Calculated properties

Q: What does r²SCAN give for Mo at the coincidence boundary between Ru (0001) and TiN (001) (solute in place of Ru, 3.1 Å away from the interface plane, areal density one solute per 1.01 nm², 16:11 cell matching, rotation angle 4.3°, TiN in-plane strains of 3.1% and -0.2%) (remark: not checked against measurements; an idealized interface, with no sites tried inside the TiN)?
A: The segregation energy relative to a substitutional site in bulk Ru (negative = favorable segregation) is -0.33 eV.

Q: What does HSE06 at r2SCAN's lattice give for P_Al in w-aluminum nitride (charge +2, C3v symmetry, atom: the defect's P, with 4 N as neighbours)?
A: The Einstein frequency along the stiffest axis (all other atoms fixed) is 604 cm⁻¹.

Q: What does r2SCAN+rVV10 give for Br/Pd(111) with 11.4 Br atoms nm⁻² adsorbed on the originally clean surface (lateral cell area of 0.79 nm²) (remark: a rebuilt layer, which a real surface needn't reach; its electronic state is in doubt; r2SCAN+rVV10's magnetism here may be an artefact)?
A: The number of broken back bonds per cell is 16.

Task: estimate the DD-r2SCAN result for Te_O in cubic indium oxide (total magnetization (μB): 1 for q = +3, 0 for q = +2, metastable minimum for q = +2) (remark: it has rearranged away from the named sites; one charge is never the lowest (negative U)).
Answer: configuration coordinate displacement ΔQ for the +3/+2 transition 5.27 amu^½ Å and largest atom displacement on changing charge state, +3/+2 0.42 Å

Task: estimate the HSE06 ΔSCF on r2SCAN+rVV10 geometries result for a C atom (in C4H11HfO2; bonded to 3 H and C; one of 2 alike) of the adsorbed product of the step O-Hf(OEt)3* → O-HfH(OEt)2* + MeCH=O (earlier: Hf(OEt)4 monomer binds at O-H and loses OEt as EtOH) on α-cristobalite SiO2(101) with 4.9 single silanols per nm² (coverage 0.61 per nm²) (remark: its lab check passed, but had no case like this; the product may have lower forms).
Answer: BE(C 1s) relative to E_vac of the surface prior to adsorption (single-line experimental calibration) 290.32 eV

Q: What does BEEF-vdW on rev-vdW-DF2 geometries give for an ordered monolayer of the phosphonic acid C12H27O3P (R-PO(OH)2 → RPO3H* + ½ H2, R = dodecyl) on bare θ-TaN(0001), ending in Ta (remark: this kind of calculation missed its lab check; at one density or more, a head's P has sunk onto the metal, so it's no plain phosphonate; at one density or more, a packing with broken molecules is lower, so the layer may not last; at one density or more, a proton has passed between the heads, so the equation gives their average form; at one density or more, a packing that reacted further is lower, so the layer may not last)?
A: The most stable coverage by energy per molecule (among 3.36, 3.84 and 4.48) is 3.84 molecules/nm².

Q: What does ωB97M-V//r2SCAN+rVV10 give for Si2H6 adsorbed on Si(100)-(2×1) with one NH2 and one H per dimer, all NH2 on the same side of the row (undissociated, 0.85 molecules/nm²) (remark: not checked against measurements; at best metastable, as a reacted form is lower in r2SCAN+rVV10)?
A: The ΔE_ads (negative means binding) is -0.39 eV.

Q: What does HISS + transition-state theory with a kT/h prefactor give for a silicon dangling bond back-bonded to three silicon atoms near the interface of SiO2 with Si(001) (model #3) (0.8 Å into the Si from interface 2, total charge 0, reaction: Si• + H2O → Si-OH + H) (remark: one path at one site in one model; the bonds that change differ from those named; the released atom ends up bonded, not free; the reactants have a lower arrangement; not checked against measurements)?
A: The log10 of the ZPE-corrected forward rate constant in s⁻¹ at 125 °C is 2.4 and the log10 of the ZPE-corrected forward rate constant in s⁻¹ at 400 °C is 6.9.

Q: What does r2SCAN with HSE06 band edges give for P_O in MgO2Zn [Pmc2_1, no. 26] (ordered alloy structure, 2a position with a local environment of 2 Mg and 2 Zn, site–neighbour distances averaging 1.98 Å) (remark: a further charge may be stable; this method missed its lab check)?
A: The lowest stable charge state is -1 e.

Task: estimate the TASK result for interstitial H near the interface of GeO2 on Ge(111) (5.8 Å into the amorphous GeO2 from interface 1, bonded to 1 O at charge +1, bonded to 1 O at charge -1) (remark: one site in one model; a metastable level in HSE06; includes a wider rearrangement of the stack; the H stays a proton, with its electrons on the stack's own atoms; the same calculation in HSE06 missed its lab check).
Answer: Fermi energy relative to the Ge VBM at which charge states 0 and -1 are equally stable 0.26 eV

Q: What does LAK on r2SCAN geometries give for an O atom (bonded to 1 In and 2 Zn; 3.90 Å from the defect) at interstitial H (charge -1; as a hydroxyl; nearest metals Zn at 2.3 Å, Zn at 2.4 Å, In at 2.4 Å, Zn at 2.5 Å and Ga at 3.3 Å) in amorphous In-Ga-Zn oxide (In:Ga:Zn = 2:1:2) (remark: such values missed their lab check; a learned potential made the glass; it may ionize in a larger cell; metals trap two of the electrons, and in HSE06 such forms are almost never as stable as charge +1)?
A: The electric quadrupole coupling constant C_Q of the O-17 nucleus is 5.62 MHz.

Task: estimate the RPBE//r2SCAN+rVV10 result for the ligand transfer O* + BF3 → O-BF2* + F*, which hands F to a top Hf atom (originally bonded to 5 O) on bare amorphous HfO2 (1.19 nm² cell) (remark: not checked against measurements; one patch of a glass that a learned potential made).
Answer: reaction energy from the separated reactants to the product -1.78 eV and best-site reaction energy, ΔEr, with the separated reactants as the zero of energy -2.01 eV

Q: What does r2SCAN-D4//ωB97X-D3(BJ) give for bond scission in a free Mn(CF3)(CO)5 molecule to form Mn(CO)5 and CF3 (remark: not checked against measurements)?
A: The 0 K bond dissociation energy is 2.22 eV.

Q: What does r2SCAN+rVV10 give for an uncharged 180° domain wall in an SnS-type monolayer of Sn2SSe (Sn and S above, Sn and Se below) (started on a row with an upper metal, two walls per 6 cells) (remark: not checked against measurements; the wall may be at a saddle, and functionals differ widely)?
A: The domain-wall energy per unit length (negative when stripes are favoured) is 58.53 meV/Å and the maximum polar displacement between domain walls normalized to the single-domain value is 0.98.

Q: What does r²SCAN give for InAs (F-43m) with Zr on 3.12% of the In sites (5.6×10²⁰ cm⁻³) (periodic array of neutral dopants, at the undoped r2SCAN+rVV10 lattice, site symmetry 222, no spin-orbit coupling) (remark: the same calculation in HSE06 missed its lab check; another form is close in energy, and other methods may prefer it; dopant states pin the Fermi level, so the carrier count is an estimate)?
A: The BM shift (undoped host, RBA, same electron density n) is 0.952 eV, the rigid-band electron optical effective mass of the undoped host at equal carrier density is 0.166 mₑ and the unscreened ħω_p (undoped host, rigid bands, same electron concentration) is 0.859 eV.

Q: What does HSE06 on r2SCAN+rVV10 geometries give for polar orthorhombic (Pca21) Hf0.5Zr0.5O2 with Ce on 6.25% of the cation sites ((001) film, in-plane biaxial strain +3%, a single quasi-random Hf15Zr15Ce2O64 configuration, best (lowest) unconstrained path found for reversing P in 32 f.u.)?
A: The computed E_gap (at the transition state) is 3.85 eV.

Q: What does rev-vdW-DF2 give for the surface reaction Rh(hfac)(CO)2* -> Rh(hfac)(CO)* + CO* over the (111) facet of Rh precovered with 7.6 O per nm² (1.57 nm² cell, hfac: hexafluoroacetylacetonate) (remark: this method missed its lab check on clean surfaces' barriers; the layer has a lower arrangement that the search missed; the layer rearranges into a higher form than its reference, and a lower one may exist; the search may have missed a lower arrangement of the layer)?
A: The transition-state level on the energy profile, with the gas-phase reactant as zero is -1.39 eV and the change in transition-state energy from the clean surface, with both energies relative to the gas is 1.60 eV.

Task: estimate the transition-state theory on r2SCAN+rVV10 result for the reaction AsH2* → AsH* + H* (decomposition of an adsorbed fragment; the group's H moves to a surface Ge atom that is bonded to its site, and its As atom bonds to a surface Ge atom that is bonded to its site) at neighbouring atoms of two dimers in one row (Ge-AsH2 and Ge-H) on clean Ge(001)-(2×1) apart from the reaction site (2.56 nm² slab cell) (remark: this method missed its lab check on barriers).
Answer: log10 of the rate constant in s⁻¹ at 300 °C 8.1, log10 of the rate constant in s⁻¹ at 400 °C 8.7 and log10 of the rate constant in s⁻¹ at 500 °C 9.2

Task: estimate the PBEsol on r2SCAN geometries result for Na_Rh in rhodium silicide [Pnma, no. 62] (remark: not checked against measurements).
Answer: dissolution energy of Na with elemental bulk Na and Rh as reference states 3.78 eV

Task: estimate the rev-vdW-DF2 result for SiCl4 on Si-terminated CoSi2(111) with 6.3 preadsorbed CH2CHCH2 per nm² (simulation cell of 1.12 nm² in the surface plane) (remark: the surface itself rearranges; the search may have missed a lower arrangement of the layer).
Answer: net adsorbate charge (Bader partitioning of the electron density) 0.00 e, change in work function due to adsorption 0.00 eV and wavenumber of the stiffest harmonic adsorbate mode 589 cm⁻¹

Q: What does r²SCAN give for the Ga_Zr–Ga_Zr pair in monoclinic zirconia (most favourable atomic arrangement for each defect charge) (remark: not checked against measurements)?
A: The charge-state -2 relaxation volume, Fermi level pinned to the valence band edge is 0.4 Å^3, the V_rel (q = -2, EF = CBM) is 0.2 Å^3, the rate of change of the formation energy with equibiaxial tensile strain in (001), charge -2, Fermi level at the top of the valence band is 150 meV/% and the first derivative of the defect formation energy with respect to tensile strain, [100] uniaxial stress, q = -2, Fermi level pinned at the top of the valence band is -59 meV/%.

Q: What does r2SCAN on HSE06 geometries give for the Ti_Mg–N_O pair in magnesium oxide [Fm-3m, no. 225] (charge -1, spin 1, about C2 symmetry, nucleus: N with 5 Mg at 2.05 to 2.07 Å and 1 Ti at 2.08 Å, part of the defect, 2.08 Å from the atom with the most spin)?
A: The quadrupolar coupling constant CQ for nitrogen-14 is 0.57 MHz and the atomic spin population (Voronoi partitioning) is 0.030 electrons.

Task: estimate the G0W0@ωB97X-D3(BJ)//ωB97X-D3(BJ) result for gaseous AsOBr3 (name: tribromooxoarsenic).
Answer: binding energy of occupied level 7, counted from the highest, with levels of like energy grouped 14.9 eV and binding energy of occupied level 8, counted from the highest, with levels of like energy grouped 19.4 eV

Q: What does rev-vdW-DF2 with HSE06 band edges give for P_Te in Bi3SbTe6 [R-3m, no. 166] (ordered alloy, 6c site coordinated by 3 Bi (mean distance 3.07 Å), elemental reservoirs) (remark: not checked against measurements)?
A: The formation energy (EF = Eg/2) is 0.92 eV and the lowest-formation-energy charge state at midgap is -1 e.

Task: estimate the RPBE on rescaled r2SCAN geometries result for He trapped at a vacancy of Si in CoSi [P213] (remark: not checked against measurements).
Answer: common logarithm of the vacancy content per matrix atom that puts half of the He in He–vacancy complexes at 100 °C -50.3, common logarithm of the vacancy content per matrix atom that puts half of the He in He–vacancy complexes at 400 °C -27.8 and common logarithm of the vacancy content per matrix atom that puts half of the He in He–vacancy complexes at 800 °C -17.3

Task: estimate the DD-r2SCAN result for the W_In–Sn_Ga pair in IGZO [P2/m, no. 10] (cations ordered, In site, first shell of 6 O with mean distance 2.19 Å, m_tot = 1 μB at q = +3 and 2 μB at q = +2) (remark: the same atoms are lower as another defect; the pair isn't bound at some charges).
Answer: configuration coordinate displacement ΔQ for the +3/+2 transition 2.68 amu^½ Å and largest atom displacement on changing charge state, +3/+2 0.12 Å

Task: estimate the RPBE ΔSCF on r2SCAN+rVV10 geometries result for a surface Ru atom (bonded to 9 Ru, and to Ti of the adsorbate; level with the adsorbate-free surface's top heavy atom) beside intact adsorbed TiF4 on bare Ru(0001) slab (surface concentration Γ = 0.99 nm⁻²) (remark: its lab check passed, but had no case like this).
Answer: Ru 3d5/2 BE (vs. EF, one-point calibration to experiment) 279.53 eV and ΔBE(Ru 3d5/2) vs. the substrate peak -0.47 eV

Q: What does r2SCAN+rVV10 give for the band of the bend of NH bonded to three Ti (9 modes per cell) at the reacting site after the step N-H* + MoO2Cl2 → N-MoO2Cl* + HCl on TiN(111) with a full layer of NH in place of the next N layer (lateral cell size 0.9 nm²) (remark: such values missed their lab check in r2SCAN+rVV10; an idealized termination; the product may have lower forms)?
A: The harmonic wave number of the lowest-energy mode in the band is 639 cm⁻¹ and the highest harmonic frequency in the band is 725 cm⁻¹.

Task: estimate the LDA result for rutile TiO2 with 4 Sb for Ti and 1 Ti vacancy in 16 formula units (lowest arrangement found, stress-free, space group C2/m, the ideal rutile cell's axes a ≤ b, single domain at 0 K and fixed strain) (remark: the same calculation in r2SCAN+rVV10 missed its lab check; the rutile cell can't hold a distortion that may lower it; functionals disagree over twofold along one direction; undoped rutile TiO2 comes out much too soft).
Answer: average static dielectric constant 74.2, static dielectric tensor component εaa 80.0, static relative permittivity along the b axis 83.6 and zero-frequency relative permittivity for E ∥ c 59.2

Q: What does r²SCAN give for a Zn atom (bonded to 4 O at 1.88 to 2.28 Å) in amorphous In-Zn oxide (In:Zn = 1:2) (defect-free, quenched sample 6) (remark: such values missed their lab check; a learned potential made the glass)?
A: The ⁶⁷Zn quadrupole coupling constant (C_Q) is 33.1 MHz and the electric-field-gradient (EFG) asymmetry η is 0.54.

Q: What does HSE06 give for an Al-vacancy defect near the interface of pseudomorphically strained Al0.5Ga0.5N on GaN(0001) (6.0-Å depth in Al0.5Ga0.5N relative to interface 2, where Al0.5Ga0.5N meets the (000-1) N-face of GaN, 4 bonds to N) (remark: one site in one model; this method missed its lab check)?
A: The effective electron correlation energy, U_eff, of the defect in charge state -1 is 0.43 eV and the effective electron correlation energy, U_eff, of the defect in charge state -2 is 0.27 eV.

Task: estimate the ωB97M-V//ωB97X-D3(BJ) result for the gas-phase oxidative addition Rh(EtCp) + CH3OH → RhH(CH3O)(EtCp) (remark: this method missed its lab check on activation energies).
Answer: Δ‡H at 298 K (singlet PES, referenced to separated reactants) 8.8 kJ mol⁻¹